Computed values

compound	symmetry	case	method	remark	substitutional energy [eV]
InMg₃	P6₃/mmc	Ge_{In} center, substituted fraction x = 1/12	hybrid DFT (HSE06)	doubtful	0.2
NiPt₃	Pmmm	Cu_{Ni} center, substituted fraction x = 1/8	PET-OMat-S (machine-learned potential)	-	-0.1
cotunnite HfO₂	Pnma	Ru_{Hf} center, substituted fraction x = 1/8	DFT-LDA	doubtful: it includes the strain energy of another functional's geometry	10.0
Sr2GeO4	P21/c	Ga substituting for Ge, 1 in 4	DFT (PBEsol)	-	2.1